First-principles data

Task: estimate the DFT-PBEsol result for NaAuHPS4 (P1) (remark: doubtful).
Answer: conduction-band effective mass 1.21 m0